| Crystal | Symmetry | Functional | Bulk modulus B [GPa] |
|---|---|---|---|
| Hf2BiNaO6 | R3, rhombohedral | DFT (r2SCAN) | 121 |